DFT results

| Crystal | Case | Theory | Remark | Result |
|---|---|---|---|---|
| a 3-atom Ni cluster on a free monolayer of MoS2, with one top S in 16 missing | lowest form found, unreacted with the surface | rev-vdW-DF2 | the same calculation in r2SCAN+rVV10 missed its lab check | ΔE per atom relative to bulk metal 0.89 eV |
| a 4-atom Ru cluster on bare monoclinic ZrO2(-111) | lowest form found, unreacted with the surface | PBEsol | the same calculation in r2SCAN+rVV10 missed its lab check | ΔE per atom relative to bulk metal 2.86 eV; average energy per atom needed to remove all atoms of the cluster from the surface to vacuum as free atoms 4.90 eV; dissociation energy into adsorbed 2-atom and 2-atom clusters 2.54 eV |
| 3-atom copper cluster on the (0001) surface of ruthenium | lowest-energy geometry found, no chemical reaction with the support | r²SCAN+rVV10 | this method missed its lab check | ΔE per atom relative to bulk metal 0.28 eV; average energy per atom needed to remove all atoms of the cluster from the surface to vacuum as free atoms 3.86 eV |
| 2-atom copper cluster on the (111) surface of silicon, each top Si atom capped by one H | lowest-energy geometry found, no chemical reaction with the support | r²SCAN+rVV10 | this method missed its lab check; rests on an intact structure that is metastable against reacting with the surface | ΔE per atom relative to bulk metal 2.07 eV; average energy per atom needed to remove all atoms of the cluster from the surface to vacuum as free atoms 2.07 eV |
| 2-atom Ru cluster on β-Si₃N₄(101̄0) with 4.5 NH₂ and 4.5 NH per nm² | lowest-energy geometry found, no chemical reaction with the support | PBEsol | the same calculation in r2SCAN+rVV10 missed its lab check; a lower flat form between the capping groups may have been missed | ΔE per atom relative to bulk metal 4.46 eV; average energy per atom needed to remove all atoms of the cluster from the surface to vacuum as free atoms 3.31 eV |
| 3-atom Co cluster on TiN(111) capped by 1 ML O occupying the N sites of the following layer | lowest-energy geometry found, no chemical reaction with the support | r²SCAN+rVV10 | this method missed its lab check; rests on an intact structure that is metastable against reacting with the surface; an idealized termination; the reference is hcp Co, though this method puts fcc lower | ΔE per atom relative to bulk metal 2.07 eV |
| supported Ta cluster of 2 atoms on α-SiO₂(101) (cristobalite) with 4.9 single SiOH/nm² | lowest-energy geometry found, no chemical reaction with the support | PBEsol | the same calculation in r2SCAN+rVV10 missed its lab check; may include a change of the surface itself; rests on an intact structure that is metastable against reacting with the surface | ΔE per atom relative to bulk metal 5.07 eV; average energy per atom needed to remove all atoms of the cluster from the surface to vacuum as free atoms 3.86 eV |
| a 3-atom Fe cluster on bare monoclinic HfO2(-111) | lowest form found, unreacted with the surface | PBEsol | the same calculation in r2SCAN+rVV10 missed its lab check | ΔE per atom relative to bulk metal 2.25 eV; average energy per atom needed to remove all atoms of the cluster from the surface to vacuum as free atoms 3.41 eV |
| a 5-atom Re cluster on monolayer WSe2 | lowest form found, unreacted with the surface | PBEsol | the same calculation in r2SCAN+rVV10 missed its lab check | ΔE per atom relative to bulk metal 3.72 eV; average energy per atom needed to remove all atoms of the cluster from the surface to vacuum as free atoms 5.06 eV |
| 6-atom platinum nucleus on the clean distorted cubic TaN(100) surface | lowest-energy geometry found, no chemical reaction with the support | r²SCAN+rVV10 | this method missed its lab check; the slab's magnetism may be an artefact; a soft, vacancy-free slab, unlike the real crystal | ΔE per atom relative to bulk metal 0.24 eV; average energy per atom needed to remove all atoms of the cluster from the surface to vacuum as free atoms 5.87 eV; dissociation energy into adsorbed 3-atom and 3-atom clusters 1.73 eV |
| Mo_6 on single-layer MoTe₂ | lowest-energy geometry found, no chemical reaction with the support | r²SCAN+rVV10 | this method missed its lab check; rests on an intact structure that is metastable against reacting with the surface | ΔE per atom relative to bulk metal 2.73 eV; average energy per atom needed to remove all atoms of the cluster from the surface to vacuum as free atoms 3.26 eV; dissociation energy into adsorbed 4-atom and 2-atom clusters 4.65 eV; dissociation energy into adsorbed 3-atom and 3-atom clusters 5.22 eV |
| Cu 6-mer on clean Ge(100) reconstructed p(2×2) with buckled dimers | lowest-energy geometry found, no chemical reaction with the support | rev-vdW-DF2 | the same calculation in r2SCAN+rVV10 missed its lab check; an atom lies within the surface | ΔE per atom relative to bulk metal 0.59 eV; average energy per atom needed to remove all atoms of the cluster from the surface to vacuum as free atoms 3.01 eV; dissociation energy into adsorbed 4-atom and 2-atom clusters 0.35 eV; dissociation energy into adsorbed 3-atom and 3-atom clusters 0.07 eV |